Compound  Case  Functional  Remark  ¹¹⁵In quadrupole coupling C_Q (eQV_zz/h) [MHz]  Asymmetry parameter η of the electric field gradient tensor
amorphous InGaZnO4  In atom (bonded to 5 O and 1 H; to 6 O without the defect; 2.37 Å from the defect) at an O vacancy holding one H (charge +1; as H on metal; the missing O was bonded to 3 In and 1 Ga; nearest metals Ga at 1.9 Å, In at 2.2 Å, In at 2.4 Å, In at 2.6 Å and Ga at 3.6 Å)  DFT (r2SCAN)  such values missed their lab check, which had only other elements; a learned potential made the glass  289  0.35